First-principles data

HSE06 gives Os on Ti's site in tetragonal SrTiO3 [I4/mcm] (charge 0, spin 1, about C1 symmetry, nucleus: Ti with 6 O at 1.89 to 2.02 Å, 3.94 Å from the atom with the most spin) (remark: hardly checked against measurements for such a metal; some of the distortion may be the host's own) a ⁴⁷Ti isotropic hyperfine coupling constant of 1.06 MHz and an A_dip(⁴⁷Ti) (A∥ = A_iso + 2A_dip) of -0.07 MHz. DD-PBE0 on HSE06 geometries gives the complex formed by Ti substituting for Hf and La substituting for Hf (TiHf–LaHf) in hafnium(IV) silicate [I4₁/amd] (charge +1, spin 1, about C1 symmetry, nucleus: Ti with 7 O at 1.91 to 2.10 Å, part of the defect, 3.03 Å from the atom with the most spin) (remark: transition-metal guests' couplings missed their lab check) a ⁴⁷Ti isotropic hyperfine coupling constant of 0.18 MHz and an A_dip(⁴⁷Ti) (A∥ = A_iso + 2A_dip) of 0.02 MHz. PBEsol on HSE06 geometries gives Ru substituting for Ti (RuTi) in rutile titanium(IV) oxide (charge -1, spin 1/2, about D2h symmetry, nucleus: Ti with 6 O at 1.94 to 2.01 Å, 3.57 Å from the atom with the most spin, mean of 4 alike) (remark: hardly checked against measurements for such a metal) a ⁴⁷Ti isotropic hyperfine coupling constant of 0.86 MHz and an A_dip(⁴⁷Ti) (A∥ = A_iso + 2A_dip) of 0.29 MHz. DD-PBE0 on HSE06 geometries predicts that an interstitial Ti atom (Tiᵢ) in germanium-I (at the measured lattice, charge +1, spin 3/2, about Td symmetry, nucleus: Ti with 10 Ge at 2.57 to 2.88 Å, part of the defect and with the most spin) (remark: transition-metal guests' couplings missed their lab check; much of the isotropic part may be the PAW potential's error; the orbital term is left out, and may be large) has a ⁴⁷Ti isotropic hyperfine coupling constant of 13.0 MHz.